Simulation summary

- MnCaNaO4 (space group Cmcm): r²SCAN+U shifted to the HSE06 gap refractive index along the a axis at 589 nm 1.91, n (E ∥ b, λ = 589 nm) 1.97, refractive index for 589 nm light polarised parallel to the c-axis 1.98
- P2TeS6 (space group R3): r²SCAN+rVV10 shifted to the HSE06 gap refractive index perpendicular to the c axis at 589 nm 3.89, refractive index for 589 nm light polarised parallel to the c-axis 3.16
- Re3K2Se6 (space group C2/c): r²SCAN shifted to the HSE06 gap refractive index along a* (λ = 589 nm) 3.19, n (E ∥ b, λ = 589 nm) 3.27, refractive index for 589 nm light polarised parallel to the c-axis 3.32
- Bi2S6O21 (space group P-1): r²SCAN shifted to the HSE06 gap with spin–orbit coupling refractive index at 589 nm for light polarized at 48° to a 1.77, principal refractive index at 589 nm (axis inclined 41° to c) 1.78, refractive index for 589 nm light polarised perpendicular to (010) 1.81
- Ba2ZrTe4 (space group P21/m): r²SCAN+rVV10 shifted to the HSE06 gap refractive index for 589 nm light polarised parallel to the c-axis 2.97, refractive index along a* (λ = 589 nm) 3.05, n (E ∥ b, λ = 589 nm) 3.23
- VKO2F2 (space group P2_1/m): r²SCAN shifted to the HSE06 gap refractive index at 589 nm for light polarized at 27° to a 1.68, principal refractive index at 589 nm (axis inclined 43° to c) 1.92, n (E ∥ b, λ = 589 nm) 2.14
- CrAlS3 (space group Cmc2_1): r²SCAN+rVV10 shifted to the HSE06 gap refractive index along the a axis at 589 nm 2.81, n (E ∥ b, λ = 589 nm) 2.72, refractive index for 589 nm light polarised parallel to the c-axis 2.89
- Sn2(SO4)3 (space group R-3): r²SCAN shifted to the HSE06 gap refractive index perpendicular to the c axis at 589 nm 1.69, refractive index for 589 nm light polarised parallel to the c-axis 1.70
- Tl3Ho2TmSe6 (space group C2/m): r²SCAN+rVV10 shifted to the HSE06 gap refractive index along the a axis at 589 nm 2.94, n (E ∥ b, λ = 589 nm) 2.94, n(589 nm, E ⊥ ab) 3.08
- Ce2Tl3NaS6 (space group C2/m): r²SCAN+rVV10 shifted to the HSE06 gap refractive index at 589 nm for light polarized at 11° to a 3.33, n (E ∥ b, λ = 589 nm) 3.37, principal refractive index at 589 nm (axis inclined 29° to c) 3.37
- Sc2H2Br3Cl (space group P3m1): r²SCAN+rVV10 shifted to the HSE06 gap refractive index perpendicular to the c axis at 589 nm 2.37, refractive index for 589 nm light polarised parallel to the c-axis 2.21
- CaTlTeBr (space group R3m): r²SCAN shifted to the HSE06 gap with spin–orbit coupling refractive index perpendicular to the c axis at 589 nm 2.70, refractive index for 589 nm light polarised parallel to the c-axis 2.68
- AgBiFe2O8 (space group P1): r²SCAN+U shifted to the HSE06 gap principal refractive index at 589 nm (axis inclined 30° to c) 2.37, refractive index at 589 nm for light polarized at 43° to a 2.85, index of refraction at 26° to the b-axis for a wavelength of 589 nm 3.07
- Ga3AgK2F12 (space group R-3m): r²SCAN shifted to the HSE06 gap refractive index perpendicular to the c axis at 589 nm 1.44, refractive index for 589 nm light polarised parallel to the c-axis 1.46
- Cu2Ca4BaN4 (space group P4/ncc): r²SCAN shifted to the HSE06 gap refractive index perpendicular to the c axis at 589 nm 2.67, refractive index for 589 nm light polarised parallel to the c-axis 3.21
- BiLaOSe2 (space group P4/nmm): r²SCAN+rVV10 shifted to the HSE06 gap refractive index perpendicular to the c axis at 589 nm 3.38, refractive index for 589 nm light polarised parallel to the c-axis 3.53